| formula | space group | system | functional | result |
|---|---|---|---|---|
| PtNi2(100) surface | Immm | film 5.3 angstroms in thickness | vdW-DF-C09 | N(E) within ~0.2 eV of E_F 1.942 states/eV per atom; spin polarisation in the vicinity of the Fermi level -75.38 %; maximum atom-resolved spin moment 0.853 μB |
| Ga2Al2AsSb3 | R3m | - | DFT-PBEsol | unit cell dimension a 4.271 Å; c 41.78 Å |